formula  system  theory  remark  Fermi-level-independent charge state in the band gap of amorphous In$_{2}$O$_{3}$ [e]
Al on In's site with added H near the interface of amorphous HfO2 on amorphous In2O3  0.3 Å into the amorphous In2O3 from interface 1  HISS  one site in one model; shallow levels aren't counted  1